melt-quenched amorphous InGaZnO4 (quench rate 3 K/ps), O atom (bonded to 1 In, 1 Ga and 1 Zn; to 1 In, 2 Ga and 1 Zn without the defect; 1.93 Å from the defect) at an O vacancy (charge +2; the missing O was bonded to 1 Ga and 2 Zn; nearest metals Ga at 2.0 Å, Zn at 2.1 Å, Zn at 2.7 Å, Ga at 3.1 Å and Ga at 3.1 Å)
functional: LAK on r2SCAN geometries
remark: such values missed their lab check; a learned potential made the glass; the structure isn't a minimum in HSE06; includes a lasting rearrangement of the glass; the sign means little, as η is near 1
¹⁷O quadrupole coupling constant (C_Q): -3.94 MHz